Calculated properties

Within r2SCAN, Mo6AgC in Cm is found to have a density of 9.84 g cm⁻³, an energy relative to the most stable decomposition products of 52 meV per atom, an atomisation energy per atom of 5.53 eV per atom and a Fermi-level density of states of 0.52 per eV per atom.

Within r2SCAN, Pt3Cr3Te4 in Cmmm is found to have a shear modulus of 25 GPa and a Young's modulus of 65 GPa.

AlP (aluminum phosphide) in Pbam was studied in LAK, where its ΔHf equals -0.73 eV per atom. Measurements on AlP (F-43m) find a formation enthalpy of -166.5 kJ/mol (single crystal, 298 K).

YFeScCrN4 in C2/m was studied in r2SCAN, where its mean atomic volume equals 10.9 Å³ per atom.

Within r2SCAN+rVV10, Al2TeSe in P63mc is found to have a shear modulus of 17 GPa and a Young's modulus of 42 GPa.

W2Ga2Al2Si in C2/m was studied in r2SCAN, where its bulk modulus B equals 170 GPa.

Within the RPA on formation and cohesion (on r2SCAN's orbitals), MgB4 (magnesium tetraboride) in Pnma is found to have a random-phase-approximation (RPA) formation energy of -0.16 eV per atom and an E_coh (RPA) of 4.91 eV per atom. In experiments on it, the formation enthalpy is -25.1 kcal/mol, or -0.218 eV/atom (298 K, high-temperature equilibrium).

Ti4As3 (110) in I-43d was studied in r2SCAN, where its work function equals 3.26 eV.

Within r2SCAN, Sc4Ni18Si13 in C2/m (no spin) is found to have a mean atomic volume of 12.4 Å³ per atom.

Within r2SCAN, Cd2AuGaS4 in I-42m is found to have a mean atomic volume of 23.2 Å³ per atom.

Nb2Cr3C4 (10-17) in R-3m was studied in r2SCAN, where its surface energy σ equals 1.84 J/m^2.

Within HSE06, CdAlSbSe in R3m is found to have a theoretical band gap of 1.27 eV.

Within r2SCAN+U, V3BrF7 in P42/mmc is found to have a net magnetization of 0.64 Bohr magnetons per atom.

Mg2AlNbO6 in R3 (gap: HSE06, wavelength: 589, thickness: 500) was studied in r2SCAN with independent particles and HSE06's gap, at long wavelengths, where its static refractive index in the independent-particle approximation equals 1.92 and its IPA birefringence Δn(0) in the static limit equals 0.084.

Cu2RhO2F in P-1 was studied in r2SCAN+U (remark: the magnetic order is undecided), where its maximum local magnetic moment equals 0.72 μ_B, its saturation magnetisation μ_0M_s equals 0.04 T, its absolute spin polarisation at the Fermi level equals 69 % and its lowest energy among non-FM spin configurations, referenced to FM equals -1 meV per magnetic atom.

Within r2SCAN, WRe2Os2C in P-6m2 is found to have a mean atomic volume of 13.1 Å³ per atom.